{"formula": "ScZrSi", "sg": "P4/nmm", "case": "neutral O interstitial, 24-atom cell, from the pure elements", "xc": "HSE06 hybrid DFT", "remark": "doubtful: it includes the strain energy of another functional's geometry", "E_f [eV]": -4.70}
{"formula": "Ru2PtNiAl4", "sg": "P4/mmm", "xc": "HSE12", "average DOS within approximately ±0.2 eV of the Fermi level [states/eV per atom]": 0.181}
{"formula": "MgNb2Ir3", "sg": "P4/mmm", "case": "(110) surface, 6.2 Å film", "xc": "HSE03", "remark": "doubtful: it includes the strain energy of another functional's geometry", "specific surface energy [J/m2]": 2.34}
{"formula": "VCuAl", "sg": "P4/nmm, No. 129", "xc": "PET-OMAD-S (machine-learned potential)", "remark": "without LO-TO splitting", "highest Γ-point phonon frequency [cm⁻¹]": 322}
{"formula": "RbLaTl2Br6", "sg": "R3, No. 146", "case": "Ba-on-Rb substitution (Ba(Rb)), 1-in-4 replacement", "xc": "HSE06 hybrid DFT", "remark": "doubtful: it includes the strain energy of another functional's geometry", "energy of substitution [eV]": 0.75}
{"formula": "FrCdP", "sg": "P4/nmm", "case": "(100) surface, 15.7 Å film", "xc": "HSE06 hybrid DFT", "avg. NN distance r_NN [Å]": 2.974, "slab thickness d between the centres of the outermost atoms [Å]": 14.22, "shortest interatomic distance d_min [Å]": 2.524}
{"formula": "Y5Sc4In4", "sg": "I4/m, No. 87", "case": "(101) surface plane, t_film = 8.8 Å", "xc": "DFT (PBEsol)", "average DOS within approximately ±0.2 eV of the Fermi level [states/eV per atom]": 1.523}
{"formula": "AuNi5Se8", "sg": "I-4m2, No. 119", "case": "Te-on-Se substitution (Te(Se)) (next to 1 Au and 3 Ni), 1-in-16 replacement", "xc": "r²SCAN+SOC", "average DOS within approximately ±0.4 eV of the Fermi level [states/eV per atom]": 0.600}
{"formula": "Mo3S3SeTe2", "sg": "Cm, No. 8", "case": "neutral antisite Te on the S sublattice (Te(S)) (site 2 of 2), 36-atom supercell, elemental reference states", "xc": "r²SCAN+rVV10+SOC", "remark": "doubtful: it includes the strain energy of another functional's geometry", "E_f [eV]": 1.45}
{"formula": "Zr5Ga3O", "sg": "P6_3/mcm, No. 193", "case": "Pb-on-Zr substitution (Pb(Zr)) (17-fold site), 1-in-20 replacement", "xc": "r²SCAN+SOC", "average DOS within approximately ±0.4 eV of the Fermi level [states/eV per atom]": 0.561}
{"formula": "TaCu3Zn2", "sg": "P4/mmm, No. 123", "case": "Ti-on-Ta substitution (Ti(Ta)), 1-in-4 replacement", "xc": "r2SCAN meta-GGA", "average DOS within approximately ±0.4 eV of the Fermi level [states/eV per atom]": 0.434}
{"formula": "BaSr2Fe2PbO9", "sg": "P-3m1, No. 164", "xc": "SevenNet-l3i5 (machine-learned potential)", "ω_max(Γ) of the simulation cell [cm⁻¹]": 570.3}
{"formula": "discandium trisulfide", "sg": "R-3, No. 148", "case": "Zr-on-Sc substitution (Zr(Sc)) (site 1 of 3), 1-in-12 replacement", "xc": "DFT-LDA", "remark": "doubtful", "energy of substitution [eV]": 0.94}
{"formula": "Mg2Cd2SeTe3", "sg": "Pmm2, No. 25", "case": "neutral missing Te atom (V(Te)) (site 2 of 2), cell size N_atoms = 32", "xc": "DFT (PBEsol)", "computed width of the largest electronic gap close to E_F [eV]": 1.571, "computed occupied-unoccupied gap [eV]": 1.571}
{"formula": "TaS2H", "sg": "R3m, No. 160", "case": "freestanding sheet, 4-layer stack", "xc": "HSE06+D3", "energy of cleavage [J/m2]": 0.34}
{"formula": "Ca2Ir4ZnGa3", "sg": "P-4m2, No. 115", "xc": "DFT-LDA", "average DOS within approximately ±0.4 eV of the Fermi level [states/eV per atom]": 0.387}
{"formula": "Ru3RhCo3", "sg": "R3m, No. 160", "case": "(11-20) surface plane, t_film = 5.2 Å", "xc": "DFT (PBEsol)", "specific surface energy [J/m2]": 2.95}
{"formula": "CaMg2Rh", "sg": "Pnma, No. 62", "case": "(010) surface plane, t_film = 3.9 Å", "xc": "HSE06 hybrid DFT", "remark": "doubtful: it includes the strain energy of another functional's geometry", "specific surface energy [J/m2]": 0.77}
{"formula": "CuS2", "sg": "R-3m", "xc": "SOGGA", "remark": "doubtful: it includes the strain energy of another functional's geometry", "formation energy from the elements [eV per atom]": -0.15}
{"formula": "Sn5TeSe5", "sg": "P-1", "case": "neutral Se-on-Sn antisite (site 1 of 3), 33-atom cell", "xc": "r2SCAN meta-GGA", "average DOS within approximately ±0.4 eV of the Fermi level [states/eV per atom]": 0.376}
{"formula": "CaCdPH", "sg": "P6_3mc, No. 186", "xc": "DFT (PBEsol)", "average electron effective mass [m_0]": 0.44}
{"formula": "dipotassium peroxide", "sg": "Cmce, No. 64", "lab value": "formation enthalpy = -495.8 kJ/mol for K2O2 (298 K)", "xc": "MACE-MPA-0+D3(BJ) (machine-learned potential)", "formation energy from the elements [eV per atom]": -1.28}
{"formula": "YNiSn", "sg": "P-62m, No. 189", "xc": "PET-OMat-S (machine-learned potential)", "incompressibility [GPa]": 93}
{"formula": "copper(II) tantalate", "sg": "P-1, No. 2", "case": "(001) surface plane, t_film = 5.9 Å", "xc": "HSE12s", "remark": "not the ground state", "VBM depth below vacuum [eV]": 6.80}